{"compound": "Ta4Al3Si3", "space_group": "P2/c", "system": "2 + 2 superlattice", "method": "GGA-PBEsol", "ΔH_f [eV per atom]": -0.32}
{"compound": "Ti2AlInN", "space_group": "P2/c", "system": "2 + 2 superlattice", "method": "PET-OMat-S (machine-learned potential)", "bulk elastic modulus [GPa]": 104}